Computed values

reaction HOCl + SiH(OSiH₃)₃ → HCl + Si(OH)(OSiH₃)₃ in aqueous solution, in pure water, 1 M undissociated molecules, continuum solvation only
functional: ωB97M-V/C-PCM//B3LYP-D4
remark: checked against only a few measurements
ΔG of reaction (25 °C): -358.8 kJ mol⁻¹

aqueous reaction Si(OH)2(CH3)(OSi(OH)3) + H3PO4 → Si(OH)2(CH3)(OP(O)(OH)2) + Si(OH)4, in pure water, 1 M undissociated molecules, continuum solvation only
functional: DLPNO-CCSD(T)/CBS//B3LYP-D4 plus ωB97M-V/SMD solvation
remark: checked against only a few measurements
ΔG of reaction (25 °C): 4.7 kJ mol⁻¹

the aqueous reaction H2O + SiF(OH)(OSiH3)2 → HF + Si(OH)2(OSiH3)2, undissociated molecules at 1 mol/L in pure water, no explicit solvent
functional: PBE0-D3(BJ)/SMD//B3LYP-D4
remark: checked against only a few measurements; the continuum hydrates HF too weakly
ΔG of reaction (25 °C): 29.8 kJ mol⁻¹

reaction CH₃C(O)OOH + Ge(GeH₃)₄ → CH₃COOH + Ge(GeH₃)₃(OGeH₃) in aqueous solution, in pure water, 1 M undissociated molecules, continuum solvation only
functional: ωB97M-V/SMD//B3LYP-D4
remark: checked against only a few measurements
ΔG of reaction (25 °C): -332.3 kJ mol⁻¹
ΔE_elec of reaction: -335.1 kJ mol⁻¹

the aqueous reaction CH3C(O)OOH + SiH(SiH3)2(OSiH3) → CH3COOH + SiH(SiH3)(OSiH3)2, undissociated molecules at 1 mol/L in pure water, no explicit solvent
functional: ωB97M-V/SMD//B3LYP-D4
remark: checked against only a few measurements
ΔG of reaction (25 °C): -531.5 kJ mol⁻¹
ΔE_elec of reaction: -538.3 kJ mol⁻¹

aqueous reaction Si(OH)(CH3)2(OSi(OH)3) + H3PO4 → Si(OH)(CH3)2(OP(O)(OH)2) + Si(OH)4, in pure water, 1 M undissociated molecules, continuum solvation only
functional: ωB97M-V/SMD//B3LYP-D4
remark: checked against only a few measurements
ΔG of reaction (25 °C): 1.5 kJ mol⁻¹
ΔE_elec of reaction: 0.3 kJ mol⁻¹

the aqueous reaction CH3C(O)OOH + H14OSi9 (SMILES O[Si]12[SiH2][SiH]3[SiH2][SiH]([SiH2][SiH]1[SiH2]3)[SiH2]2) → CH3COOH + H14O2Si9 (SMILES O[Si]12O[SiH2][SiH]3[SiH2][SiH]([SiH2][SiH]1[SiH2]3)[SiH2]2), undissociated molecules at 1 mol/L in pure water, no explicit solvent
functional: r2SCAN-D4/SMD//B3LYP-D4
remark: checked against only a few measurements
ΔG of reaction (25 °C): -491.1 kJ mol⁻¹

the aqueous reaction HF + [SiF3(OB(OH)3)]⁻ → SiF4 + [B(OH)4]⁻, undissociated molecules at 1 mol/L in pure water, no explicit solvent
functional: ωB97M-V/C-PCM//B3LYP-D4
remark: ωB97M-V favors borates' fluorination far too much, to judge by measurements; continuum solvation is poor at so high a charge
ΔG of reaction (25 °C): 27.5 kJ mol⁻¹

the aqueous reaction CH3C(O)OOH + SiF3(CH3) → CH3COOH + SiF3(OCH3), undissociated molecules at 1 mol/L in pure water, no explicit solvent
functional: ωB97M-V/C-PCM//B3LYP-D4
remark: checked against only a few measurements
ΔG of reaction (25 °C): -311.0 kJ mol⁻¹

Si(NH₂)(NHSiH₃)₃ + H₂SO₄ reaction leading to NH₃ + Si(NHSiH₃)₃(OS(O)₂(OH)) in an aqueous medium, in pure water, 1 M undissociated molecules, continuum solvation only
functional: PBE0-D3(BJ)/SMD//B3LYP-D4
remark: checked against only a few measurements
ΔG of reaction (25 °C): -77.1 kJ mol⁻¹

aqueous-phase reaction of Y(OH)₂(OHf(OH)₃)(H₂O) with H₂O to give Hf(OH)₄ and Y(OH)₃(H₂O), in pure water, 1 M undissociated molecules, continuum solvation only
functional: PBE0-D3(BJ)/SMD//B3LYP-D4
remark: checked against only a few measurements
ΔG of reaction (25 °C): 15.0 kJ mol⁻¹

aqueous-phase reaction of Sc(OH)₂(NHSc(OH)₂(H₂O))(H₂O) with H₂O to give Sc(OH)₂(NH₂)(H₂O) and Sc(OH)₃(H₂O), in pure water, 1 M undissociated molecules, continuum solvation only
functional: DLPNO-CCSD(T)/CBS//B3LYP-D4 plus ωB97M-V/SMD solvation
remark: checked against only a few measurements
ΔG of reaction (25 °C): -46.0 kJ mol⁻¹

reaction H₂O + GeH(OH)(GeH₃)₂ → H₂ + Ge(OH)₂(GeH₃)₂ in aqueous solution, in pure water, 1 M undissociated molecules, continuum solvation only
functional: r2SCAN-D4/SMD//B3LYP-D4
remark: checked against only a few measurements
ΔG of reaction (25 °C): -23.2 kJ mol⁻¹

process HF + SiF₃(CH(SiH₃)₂) → SiF₄ + SiH₃(CH₂SiH₃) in the aqueous phase, in pure water, 1 M undissociated molecules, continuum solvation only
functional: PBE0-D3(BJ)/SMD//B3LYP-D4
remark: checked against only a few measurements; the continuum hydrates HF too weakly
ΔG of reaction (25 °C): -88.4 kJ mol⁻¹

reaction HF + GaCl₂(SbH₂)(H₂O) → GaFCl₂(H₂O) + SbH₃ in aqueous solution, in pure water, 1 M undissociated molecules, continuum solvation only
functional: ωB97M-V/SMD//B3LYP-D4
remark: checked against only a few measurements; the continuum hydrates HF too weakly
ΔG of reaction (25 °C): -25.1 kJ mol⁻¹
ΔE_elec of reaction: -12.1 kJ mol⁻¹

the aqueous reaction H3PO4 + Si(OH)3(OGe(OH)3) → P(O)(OH)2(OGe(OH)3) + Si(OH)4, undissociated molecules at 1 mol/L in pure water, no explicit solvent
functional: ωB97M-V/SMD//B3LYP-D4
remark: checked against only a few measurements
ΔG of reaction (25 °C): 1.6 kJ mol⁻¹
ΔE_elec of reaction: 1.8 kJ mol⁻¹

the aqueous reaction HF + C6H15FSi4 (SMILES F[Si]12C[SiH]3C[SiH](C[SiH](C3)C1)C2) → C6H16F2Si4 (SMILES C[SiH]1C[SiH]2C[SiH](C1)C[Si](F)(F)C2), undissociated molecules at 1 mol/L in pure water, no explicit solvent
functional: ωB97M-V/SMD//B3LYP-D4
remark: checked against only a few measurements; the continuum hydrates HF too weakly
ΔG of reaction (25 °C): -96.4 kJ mol⁻¹
ΔE_elec of reaction: -130.9 kJ mol⁻¹

reaction H₂O + GeH(OH)₂(GeH₃) → GeH₄ + GeH(OH)₃ in aqueous solution, in pure water, 1 M undissociated molecules, continuum solvation only
functional: PBE0-D3(BJ)/SMD//B3LYP-D4
remark: checked against only a few measurements
ΔG of reaction (25 °C): -9.7 kJ mol⁻¹

reaction H₂O + Si(OSiH₃)₃(NHSiH₃) → SiH₃(NH₂) + Si(OH)(OSiH₃)₃ in aqueous solution, in pure water, 1 M undissociated molecules, continuum solvation only
functional: r2SCAN-D4/SMD//B3LYP-D4
remark: checked against only a few measurements
ΔG of reaction (25 °C): -37.1 kJ mol⁻¹

the aqueous reaction H2O + Ga(OH)2(OGaF2(H2O))(H2O) → GaF2(OH)(H2O) + Ga(OH)3(H2O), undissociated molecules at 1 mol/L in pure water, no explicit solvent
functional: LC-ωPBE-D3(BJ)/SMD//B3LYP-D4
remark: checked against only a few measurements
ΔG of reaction (25 °C): 39.4 kJ mol⁻¹

reaction HF + Si(NH₂)₃(OSiF₃) → SiF₄ + Si(OH)(NH₂)₃ in aqueous solution, in pure water, 1 M undissociated molecules, continuum solvation only
functional: ωB97M-V/SMD//B3LYP-D4
remark: checked against only a few measurements; the continuum hydrates HF too weakly
ΔG of reaction (25 °C): -1.8 kJ mol⁻¹
ΔE_elec of reaction: 5.8 kJ mol⁻¹

reaction HF + Si(OH)(PH₂)(SiH₃)₂ → SiF(OH)(PH₂)(SiH₃) + SiH₄ in aqueous solution, in pure water, 1 M undissociated molecules, continuum solvation only
functional: ωB97M-V/C-PCM//B3LYP-D4
remark: checked against only a few measurements
ΔG of reaction (25 °C): -143.5 kJ mol⁻¹

reaction HF + Si(OH)₂(CH₂SiH₃)₂ → SiH₃(CH₃) + SiF(OH)₂(CH₂SiH₃) in aqueous solution, in pure water, 1 M undissociated molecules, continuum solvation only
functional: ωB97M-V/C-PCM//B3LYP-D4
remark: checked against only a few measurements
ΔG of reaction (25 °C): -141.2 kJ mol⁻¹

the aqueous reaction HF + Si(OH)3(NHSi(OH)3) → Si(OH)3(NH2) + SiF(OH)3, undissociated molecules at 1 mol/L in pure water, no explicit solvent
functional: ωB97M-V/SMD//B3LYP-D4
remark: checked against only a few measurements; the continuum hydrates HF too weakly
ΔG of reaction (25 °C): -75.5 kJ mol⁻¹
ΔE_elec of reaction: -60.1 kJ mol⁻¹

reaction SiH₂F(GeH₃) + H₂O₂ → SiH₂F(OGeH₃) + H₂O in aqueous solution, in pure water, 1 M undissociated molecules, continuum solvation only
functional: DLPNO-CCSD(T)/CBS//B3LYP-D4 plus ωB97M-V/SMD solvation
remark: checked against only a few measurements
ΔG of reaction (25 °C): -472.1 kJ mol⁻¹

reaction HF + SiH(NH₂)₂(SiH₃) → SiHF(NH₂)₂ + SiH₄ in aqueous solution, in pure water, 1 M undissociated molecules, continuum solvation only
functional: ωB97M-V/SMD//B3LYP-D4
remark: checked against only a few measurements; the continuum hydrates HF too weakly
ΔG of reaction (25 °C): -168.8 kJ mol⁻¹
ΔE_elec of reaction: -163.7 kJ mol⁻¹

the aqueous reaction H3PO4 + Sn(OH)2(CH3)(OSn(OH)3) → Sn(OH)3(OP(O)(OH)2) + Sn(OH)3(CH3), undissociated molecules at 1 mol/L in pure water, no explicit solvent
functional: PBE0-D3(BJ)/SMD//B3LYP-D4
remark: checked against only a few measurements
ΔG of reaction (25 °C): -11.0 kJ mol⁻¹

the aqueous reaction NH2OH + Si2H6 → SiH3(ONH2) + SiH4, undissociated molecules at 1 mol/L in pure water, no explicit solvent
functional: PBE0-D3(BJ)/SMD//B3LYP-D4
remark: checked against only a few measurements
ΔG of reaction (25 °C): -52.2 kJ mol⁻¹

the aqueous reaction SiH2F2 + H2O → SiHF2(OH) + H2, undissociated molecules at 1 mol/L in pure water, no explicit solvent
functional: PBE0-D3(BJ)/SMD//B3LYP-D4
remark: checked against only a few measurements
ΔG of reaction (25 °C): -89.7 kJ mol⁻¹

SiF(OSiH₃)₃ + H₃PO₄ reaction leading to HF + Si(OSiH₃)₃(OP(O)(OH)₂) in an aqueous medium, in pure water, 1 M undissociated molecules, continuum solvation only
functional: PBE0-D3(BJ)/SMD//B3LYP-D4
remark: checked against only a few measurements; the continuum hydrates HF too weakly
ΔG of reaction (25 °C): 37.1 kJ mol⁻¹

the aqueous reaction HF + Si(GeH3)3(SiH2OH) → SiH2F(OH) + SiH(GeH3)3, undissociated molecules at 1 mol/L in pure water, no explicit solvent
functional: DLPNO-CCSD(T)/CBS//B3LYP-D4 plus ωB97M-V/SMD solvation
remark: checked against only a few measurements; the continuum hydrates HF too weakly
ΔG of reaction (25 °C): -132.4 kJ mol⁻¹

reaction HF + SiCl(OH)₂(NHSiH₃) → SiH₃(NH₂) + SiFCl(OH)₂ in aqueous solution, in pure water, 1 M undissociated molecules, continuum solvation only
functional: ωB97M-V/SMD//B3LYP-D4
remark: checked against only a few measurements; the continuum hydrates HF too weakly
ΔG of reaction (25 °C): -61.2 kJ mol⁻¹
ΔE_elec of reaction: -55.2 kJ mol⁻¹